Calculated properties

Ti3SiC2 (P63/mmc), tin diffusion by exchange with a vacancy, substitutional on the Si site, paired with V_Si by optB86b-vdW on r²SCAN geometries (remark: the same calculation in r2SCAN missed its lab check; diffusion in real samples may be far faster) -> E_a for diffusion, equilibrium c_v, vs. bulk Si 3.13 eV